Calculations on RuAl2 (I4/mmm) (-0.5% uniaxial strain along [001]) with DFT-r2SCAN yield an a-axis lattice constant of 3.126 Å, a c-axis lattice parameter of 8.396 Å, a density of 6.277 g/cm³, an average nearest-neighbour interatomic distance of 2.585 Å, a smallest first-neighbour distance of aluminum of 2.585 Å and a maximum first-shell bond length around aluminum of 3.126 Å. In the lab, unstrained RuAl2 (Fddd) shows a density of 6.206 g/cm³ (X-ray).
With DFT-PBEsol, we obtain for Ag3Cu5 (Cm) a volume per atom of 14 Å^3/atom.